Simulation summary

[PET-MAD (a learned potential)] a Σ3 twist (110) grain boundary in Cu with C for its roomy atom and S for its tight atom: segregation energy per point defect = -0.45 eV, GB expansion e_GB = 0.978 angstrom
[r2SCAN (free layers: 3, k points: 12, layers: 6)] O2 on Mo(110), with oxygen at 1/4 ML: O₂ dissociation barrier height = 0.00 eV, O₂ dissociative adsorption energy E_ads = -7.89 eV, work function before O₂ adsorption = 4.68 eV
[HSE06] O2 on Rh(111), with oxygen at 3/8 ML, beside the pair: O₂ dissociation barrier height = 0.89 eV, O₂ dissociative adsorption energy E_ads = -2.13 eV, work function before O₂ adsorption = 6.27 eV
[r2SCAN (free layers: 2, k points: 12, layers: 4)] O on Co–Ni–Co(0001) under -2% strain: adsorption energy of oxygen at a coverage of 1/4 ML = -2.79 eV, differential O adsorption energy from 1/4 to 1/2 ML = -1.66 eV